DFT results

PBEsol ΔSCF on r²SCAN+rVV10 geometries run on HfO2(-111) (monoclinic, hydroxylated, 2.3 terminal OH nm⁻² + 2.3 bridging OH nm⁻²), Hf atom (in C6H18HfN3; bonded to 3 N, and to 2 O of the surface) of the adsorbed product of the step O-H* + HfCp(NMe2)3 → O-Hf(NMe2)3* + CpH, coverage 0.76 per nm² (remark: its lab check passed, but had no case like this; its calibration, in a metal, may not carry over; the product may have lower forms; less sure for a transition metal in a compound) finished: EB(Hf 4f7/2) (adsorbate-free surface E_vac = 0, calibrated to one experimental line) = 20.30 eV